## Au(110) on Mg3P2(110)
r2SCAN+rVV10 results
remark: this method failed a lab check: work of separation
work of separation: 2.01 J/m²

## Rb2Se(111)/hexagonal MoTe2(0001) junction
r2SCAN+rVV10 with HSE06 band edges results
valence band lineup (film measured from the substrate): 0.696 eV
conduction band lineup (film measured from the substrate): 2.12 eV

## Pt(111) on Nb5N6(0001)
r2SCAN+rVV10 results
work of separation: 3.34 J/m²
closest atomic contact across the interface: 2.43 Å
work function of the film minus that of the substrate: 2.21 eV

## Nb3GeTe6 (2L)
r2SCAN+rVV10 results
normal traction–separation stiffness: 61.7 GPa/nm
shear stiffness: 16.9 GPa/nm
spacing between the closest atomic planes of the two layers: 3.31 Å

## Cu3NbSe4(100)/t-HfO2(001) junction
r2SCAN+rVV10 with HSE06 band edges results
valence band lineup (film measured from the substrate): 4.22 eV
conduction band lineup (film measured from the substrate): 0.0641 eV

## MoC(10-11) on Mg2Ge(111)
r2SCAN+rVV10 results
closest atomic contact across the interface: 2.21 Å
interface dipole: 1.09 eV

## Ba3Nb2O8(0001)/Cu2O(111) junction
r2SCAN+rVV10 with HSE06 band edges results
valence band lineup (film measured from the substrate): -2.60 eV
conduction band lineup (film measured from the substrate): 1.63 eV

## Fm-3m PbS(100) on Fm-3m AgCl(100)
r2SCAN+rVV10 with HSE06 band edges results
valence band lineup (film measured from the substrate): 0.892 eV
conduction band lineup (film measured from the substrate): -1.02 eV

## CuZn(110)/Ta-terminated Ta2N(10−11)
r2SCAN+rVV10 results
work of separation: 3.80 J/m²
W_ad (capped at 2γ_metal): 3.23 J/m²
wetting angle θ: 0 °
interfacial spacing d: 1.69 Å

## PdCu3(111) on Ba3As2O8(0001)
r2SCAN+rVV10 results
closest atomic contact across the interface: 2.49 Å
interface dipole: 2.25 eV

## MgNbRu2 (space group P4/mmm)
r2SCAN meta-GGA results
r2SCAN work of adhesion to Mg(0001): 2.36 J/m²

## Nb5Si3(110) on FeNi3(100)
r2SCAN+rVV10 results
work of separation: 4.23 J/m²
closest atomic contact across the interface: 2.25 Å
work function of the film minus that of the substrate: -0.461 eV

## Ni(111)/Y2SiO5(−111)
r2SCAN+rVV10 results
interfacial spacing d: 1.75 Å

## film of LaSe(100) on BaSiF6(10-10)
r2SCAN+rVV10 with HSE06 band edges results
remark: this method failed a lab check: a barrier's change between two metals on one substrate
barrier height Φ_Bn: 1.96 eV
barrier height Φ_Bp: 8.36 eV

## CoSi2(111) on InGaO3(0001)
r2SCAN+rVV10 results
closest atomic contact across the interface: 1.68 Å
interface dipole: 0.896 eV

## junction between Hg0.375Cd0.125Mg0.5Te and HgCdTe (12.5% Hg), strained to CdTe (001)
HSE06 + SOC results
conduction band lineup (second layer measured from the first layer): -0.137 eV
valence band lineup (first layer measured from the second layer): -0.165 eV
theoretical E_g(first layer): 1.31 eV
theoretical E_g(second layer): 1.01 eV

## Nb3Au/a-ZrO2 interface
r2SCAN meta-GGA results
remark: a learned potential made the glass
vacuum work function of the electrode cleaved from the insulator: 4.00 eV
unrelaxed work of separation: 2.60 J/m²

## film of NiAl(110) on KBr(110), coincidence cell 3
r2SCAN+rVV10 with HSE06 band edges results
remark: this method failed a lab check: a barrier's change between two metals on one substrate
barrier height Φ_Bn: 2.58 eV
barrier height Φ_Bp: 2.93 eV

## KErTe2(0001)/hexagonal CdSe(0001)A junction
r2SCAN+rVV10 with HSE06 band edges results
remark: 4f levels left out
valence band lineup (film measured from the substrate): 0.965 eV
conduction band lineup (film measured from the substrate): 1.15 eV

## ZrB12(110) on cubic ZrO2(110)
r2SCAN+rVV10 results
remark: this method failed a lab check: work of separation
work of separation: 2.88 J/m²

## F-43m CdTe(110) on I41/amd HfSiO4(101)
r2SCAN+rVV10 results
work of separation: 0.458 J/m²
closest atomic contact across the interface: 2.35 Å
interface dipole: 0.375 eV

## AlInAs2(001) [zincblende (100)] on Cu2CdGeSe4(001)
r2SCAN+rVV10 results
work of separation: 1.21 J/m²
closest atomic contact across the interface: 2.34 Å
interface dipole: 0.309 eV

## GdGaO3(100)/MgSc2S4(110) junction
r2SCAN+rVV10 with HSE06 band edges results
remark: 4f levels left out
valence band lineup (film measured from the substrate): -2.62 eV
conduction band lineup (film measured from the substrate): 0.593 eV

## TiS2(0001)/Bi2TeO6(110) junction
r2SCAN+rVV10 with HSE06 band edges results
valence band lineup (film measured from the substrate): 0.542 eV
conduction band lineup (film measured from the substrate): -1.81 eV

## monolayer MoSi2N4 on Cr(100)
r2SCAN+rVV10 results
unrelaxed work of separation W_sep: 1.27 J/m²
height of the monolayer above the substrate surface: 2.20 Å
contact work function: 4.12 eV
vacuum level shift on adding the 2D layer: -0.663 eV

## CuAl2(211) on hexagonal La(0001)
r2SCAN+rVV10 results
work of separation: 2.48 J/m²
closest atomic contact across the interface: 2.89 Å
work function of the film minus that of the substrate: 0.877 eV

## cubic ZrO2(111)/Ge(111) junction
r2SCAN+rVV10 with HSE06 band edges results
valence band lineup (film measured from the substrate): -3.53 eV
conduction band lineup (film measured from the substrate): 0.798 eV
measured: the interface of Ge with ZrO2: valence band offset = 3.36 eV (in size, XPS), conduction band offset = 1.76 eV (in size, XPS)

## Ba3As2O8(0001)/AlGa3N4(010) [wurtzite (11-20)] junction
r2SCAN+rVV10 with HSE06 band edges results
valence band lineup (film measured from the substrate): -1.87 eV
conduction band lineup (film measured from the substrate): 0.664 eV

## LaP(100)/TiPtGe(110) junction, coincidence cell 2
r2SCAN+rVV10 with HSE06 band edges results
valence band lineup (film measured from the substrate): 0.0567 eV
conduction band lineup (film measured from the substrate): -1.37 eV

## VGe2 on Ge(001)
r2SCAN with HSE06 band edges results
barrier height Φ_Bn: 0.600 eV
barrier height Φ_Bp: 0.0522 eV

## film of CoSi(100) on LaSF(001)
r2SCAN+rVV10 with HSE06 band edges results
remark: this method failed a lab check: a barrier's change between two metals on one substrate
barrier height Φ_Bn: -0.00355 eV
barrier height Φ_Bp: 2.36 eV

## hexagonal MoTe2(0001) on BaAu2O4(100)
r2SCAN+rVV10 results
work of separation: 0.869 J/m²
closest atomic contact across the interface: 2.00 Å
interface dipole: -0.115 eV